Calculated properties

compound & space group & case & method & remark & result \\
\hline
rocksalt-structured Al0.75Sc0.25N with substitutional Ti (18.8% of cation sites) and charge-compensating cation vacancies (6.25% of cation sites) & - & fully relaxed Al24Sc12Ti9N48 supercell, one special quasi-random structure & GGA-PBEsol & not checked against measurements & lattice constant a 4.208 Å \\
molybdenum phosphide & P-6m2 & freestanding (10-10) thin film (t = 0.84 nm), 6-atomic-layer slab, asymmetric termination, ordered N adsorption on the P-terminated top side at a coverage of 9.7 × 10¹⁴ atoms/cm² & r²SCAN & this method missed its lab check on elements' work functions; the adsorbed layer is unstable against desorbing as molecules & work function (mean of the top and bottom faces) 4.64 eV \\
monoclinic gallium oxide & - & point defect N_O, charge +2, spin 1/2, on the O site with 3 Ga at a mean 1.91 Å, about C1 symmetry, nucleus: Ga with 3 O at 1.81 to 1.84 Å and 1 N at 1.95 Å, 1.95 Å from the atom with the most spin & PBEsol on HSE06 geometries & - & quadrupole coupling eQVzz/h of ⁶⁹Ga 18.4 MHz; net spin on the atom (in its Voronoi cell) 0.003 electrons \\
nickel monoaluminide & Pm-3m & point defect O_i, alternative low-energy configuration, O coordinated to 2 Al and 4 Ni, 1.43 Å from the closest Al site of the defect-free lattice & r²SCAN & not checked against measurements & relative energy (above r2SCAN's most stable site, which has O next to 2 Al and 2 Ni; without zero-point energy) 0.02 eV \\
ruthenium diboride & Pmmn & after r2SCAN structural relaxation, unit cell with a < c < b & GGA-PBEsol & - & mean Fermi velocity 5.03 ×10⁵ m/s \\
gaseous SbOBr3 & - & name: tribromooxoantimony & CCSD(T)//ωB97X-D3(BJ) & not checked against measurements & vertical ionization energy 10.52 eV; adiabatic ionization energy 9.89 eV; vertical electron affinity 1.90 eV; adiabatic electron affinity 3.07 eV; anion vertical detachment energy 3.77 eV \\
Si substituting for Co at the asymmetric 61.9° grain boundary (1 -5 5)/(-7 -1 1) (Σ17) in fluorite CoSi2 & - & lowest arrangement found, 7.93 antisite atoms per nm² & LAK + Landauer transport & the same calculation in r2SCAN missed its lab check on pure metals' clean boundaries; includes any change in the boundary's own structure; a lower structure may exist; may depend on the cell's size; may not be converged & specific resistance added to the clean boundary's -0.020 fΩ m² \\
polar orthorhombic (Pca21) Hf0.5Zr0.5O2 with Y on 6.25% of the cation sites and compensating vacancies on 1.56% of the O sites & - & biaxially strained (-3%) (001) film, single Hf15Zr15Y2O63 SQS, coherent polarization reversal through the tetragonal structure & r²SCAN+rVV10 & not checked against measurements & switching barrier 48.3 meV per formula unit; energy of the reversed state relative to the start, with the dopants left in place 20.0 meV per formula unit; spontaneous polarization (half the charge switched along c) 56.9 μC/cm² \\
a-InGaZnO (In:Ga:Zn = 1:2:1) with one O atom replaced by F & - & O site originally coordinated by Ga (1.84 Å), Zn (1.92 Å) and In (2.10 Å), EF at the CBM, referenced to ½F2 and ½O2 & r²SCAN & a learned potential made the glass; not checked against measurements; one site in one model & formation energy (charge +1) -0.75 eV \\
bare Rh(111) & - & O atom (bonded to O, and to 2 Rh of the surface) of intact adsorbed O2, coverage 1.01 per nm² & RPBE ΔSCF on r²SCAN+rVV10 geometries & - & core-level O 1s binding energy (from the Fermi level, calibrated to one measured line) 531.34 eV \\
Sc3MgRu2 & P4/mmm & r2SCAN structure & r²SCAN with spin–orbit coupling & - & mean Fermi velocity 5.43 ×10⁵ m/s \\
gaseous Mo(CO)2⁻ & - & doublet, anion of: dicarbonylmolybdenum & ωB97X-D3(BJ) & - & Hirshfeld charge on the Mo atom -0.10 e; Hirshfeld charge on each carbonyl ligand -0.45 e; Hirshfeld spin population on the Mo atom 1.07; Hirshfeld spin population on each carbonyl ligand -0.03 \\
Cu0.833Al0.167 (fcc, random solid solution) & - & - & r²SCAN & - & lattice constant a 3.627 Å; mean Al-Al bond length 2.717 Å; mean Al-Cu bond length 2.558 Å; mean Cu-Cu bond length 2.562 Å \\
pre-reaction complex of the gas-phase protolysis IrCl(CO)3 + N2H4 → Ir(NH2NH)(CO)3 + HCl & - & spin singlet & ωB97X-D3(BJ) & - & entropy at 298 K and 1 bar relative to the separated reactants -155.8 J/(mol K); total Hirshfeld charge on the first reactant's atoms -0.17 e \\
electron-impact ion-pair formation from gas-phase CoF3 giving CoF2⁺ and F⁻ & - & - & ωB97M-V//ωB97X-D3(BJ) & not checked against measurements & thermochemical threshold energy at 0 K 10.82 eV \\
amorphous In-Ga-Zn oxide (In:Ga:Zn = 2:1:1) & - & In atom (bonded to 6 O at 2.10 to 2.29 Å), defect-free, quenched sample 6 & HSE06 on r²SCAN geometries & such values missed their lab check, which had only other elements; a learned potential made the glass & quadrupole coupling C_Q of ¹¹⁵In 136 MHz \\
In (single atom) / free-standing 1L h-BN with one V_N & - & - & HSE06+rVV10 on r²SCAN+rVV10 geometries & not checked against measurements & barrier to pass through the sheet from where it lands (from above) 5.16 eV; barrier to pass through the sheet from where it lands (from below) 5.16 eV \\
a-InGaZnO4 & - & O atom (bonded to 2 In and 1 Ga; 3.97 Å from the defect) at interstitial H (charge -1; as H on metal; nearest metals Zn at 1.7 Å, In at 1.9 Å, Zn at 2.7 Å, In at 2.9 Å and Ga at 3.3 Å) & LAK on r²SCAN geometries & such values missed their lab check; a learned potential made the glass; usually not the lowest form at this charge; includes a lasting rearrangement of the glass & quadrupole coupling C_Q of ¹⁷O 4.82 MHz \\
the aqueous cleavage of the Ta-O bond of TaO(OH)2-OTaO(OH)2 (a cluster model of Ta2O5) by HBr & - & 3 further explicit waters, etchant at 1 mol/L, its parts already together, a path on which the metal first binds the new group & ωB97M-V/SMD//B3LYP-D4 & this method missed its lab check; includes the metal's uptake of water; the metal may hold too few waters; forms with a further bridge, which can be much lower, were left out & Gibbs energy of the reactant complex relative to the separated reactants (25 °C) -90.4 kJ/mol; Gibbs energy of the first transition state relative to the separated reactants (Ta-Br forms, 25 °C) -45.9 kJ/mol; Gibbs energy of the intermediate relative to the separated reactants (with the bond whole and a new group other than water on the metal, 25 °C) -78.0 kJ/mol; Gibbs energy of the second transition state relative to the separated reactants (Ta-O breaks, 25 °C) -40.0 kJ/mol; Gibbs energy of the product complex relative to the separated reactants (25 °C) -53.3 kJ/mol \\
CHNC(ads) on IrSi(011) (b < a < c setting) with outermost Si layer & - & - & rev-vdW-DF2 & - & net Bader charge on the adsorbate -0.86 e; work function change on adsorption (one adsorbate per 1.57 nm²) -0.04 eV; highest harmonic wavenumber of the adsorbate 3043 cm-1 \\
the aqueous equilibrium [MoF3(OH)(H2O)2] + HF ⇌ [MoF4(H2O)2] + H2O & - & - & r²SCAN-D4/SMD//B3LYP-D4 with 12 explicit outer waters & not checked against measurements, and ωB97M-V/SMD's mean absolute error on binding constants is 1.8 log units & log10 of the equilibrium constant at 25 °C 2.1 \\
HfCl4 on the 2×1 reconstructed Ge(100) surface terminated by one H per dimer atom & - & intact molecule, surface coverage 0.78 nm^-2 & RPA@PBEsol//r²SCAN+rVV10 & not checked against measurements & adsorption energy (negative if bound) -0.50 eV \\
gaseous Pb(OH) & - & name: hydroxolead & B2GP-PLYP-D3(BJ)//ωB97X-D3(BJ) & not checked against measurements & vertical ionization energy 7.04 eV; adiabatic ionization energy 6.95 eV; vertical electron affinity 0.60 eV; adiabatic electron affinity 0.73 eV; anion vertical detachment energy 0.77 eV \\
aqueous cleavage of the Si-N bond of Si(NH2)3-NHSiH3 (a cluster model of silicon nitride) by acetic acid & - & 1 M etchant, 3 more waters treated explicitly, associative channel & PBE0-D3(BJ)/SMD//B3LYP-D4 & this method missed its lab check; the change with temperature is unreliable; probably overstates the barrier, as another protonated group would leave first; ωB97M-V's Si-N barriers are far below those from measured etch rates & log10 of the Eyring rate per bond in s⁻¹ (80 °C, 1 mol/L of etchant) -0.5 \\
amorphous indium zinc oxide (2:1 In:Zn) with one O replaced by Cl & - & O site with original O–In bond lengths of 2.05, 2.10, 2.20 and 2.34 Å, EF at the CBM, referenced to ½Cl2 and ½O2 & r²SCAN & a learned potential made the glass; not checked against measurements; one site in one model; includes a lasting rearrangement of the glass & formation energy (charge +1) 0.66 eV \\
amorphous In-Ga-Zn-O (In:Ga:Zn = 2:1:2) & - & nearest metal to an H on metal at an O vacancy holding one H (charge +1) & HSE06 on r²SCAN geometries & such values missed their lab check; a learned potential made the glass; some sites include a lasting rearrangement of the glass & size of the quadrupole coupling C_Q of ⁶⁷Zn (mean over 4 sites where that is Zn) 22.5 MHz; size of the quadrupole coupling C_Q of ⁶⁷Zn (lowest of 4 sites where that is Zn) 16.7 MHz; size of the quadrupole coupling C_Q of ⁶⁷Zn (highest of 4 sites where that is Zn) 28.3 MHz; scatter (1σ) of the size of the quadrupole coupling C_Q of ⁶⁷Zn (over 4 sites where that is Zn) 4.8 MHz \\
Hf-substituted wurtzite GaN (cation-site fraction 12.5%) with compensating cation vacancies (cation-site fraction 4.17%) & - & cell relaxed to zero stress, single Ga40Hf6N48 SQS, all units switched together via the layered hexagonal phase & r²SCAN+rVV10 & - & mean travel of the anions relative to the cations 1.191 Å; effective charge of an anion over its travel -2.97 e \\
silicon (100)-(2×1) with a single fluorine on each dimer atom & - & etch step F2(g) → F (on a further Ge and a further Si) + F (on a further Si), with the surface's Ge-Si parted (the first reaction of F2 near the Si-Ge back bond of (*Ge)SiF3; once the site has reacted with 2 F2; Ge in place of three of the site's Si neighbours), A = 1.18 nm² per surface cell & r²SCAN+rVV10 & the saddle may be that of another motion & F-F distance at the transition state (a bond that the reaction breaks) 1.41 Å; lower bound on the transition state's imaginary frequency 52 cm-1 \\
SiC(CH3)(NCH3)2 adsorbed on the Co(0001) surface & - & - & rev-vdW-DF2 & some starts fell apart, so it may be short-lived & net Bader charge on the adsorbate -0.42 e; work function change on adsorption (one adsorbate per 0.85 nm²) -1.45 eV; highest harmonic wavenumber of the adsorbate 3063 cm-1 \\
zircon-type hafnium silicate & - & point defect V_Hf, spin magnetic moments of 1 and 0 μB in charge states -1 and -2, respectively & r²SCAN & one charge is never the lowest (negative U); this method missed its lab check & transition level above valence band (-1/-2) 0.83 eV; transition level below conduction band (-1/-2) 5.17 eV \\
gas-phase reaction Te(CF3)Cl → TeCl + CF3 & - & - & a collision-limit estimate on r²SCAN-D4//PBE0-D3(BJ) & not checked against measurements; spin-orbit coupling is treated only roughly & log10 of an upper bound on the high-pressure rate constant in s⁻¹ (200 °C) -2.5; log10 of an upper bound on the high-pressure rate constant in s⁻¹ (300 °C) 1.1; log10 of an upper bound on the high-pressure rate constant in s⁻¹ (400 °C) 3.6 \\
α-quartz GeO2 & P3121 & Zr on Ge's site & DD-RSH-CAM & less sure for a partly filled d or f shell; a charge may not be stable; the host's gap may be too wide & transition level above valence band (+1/0) 2.30 eV; transition level below conduction band (+1/0) 6.37 eV \\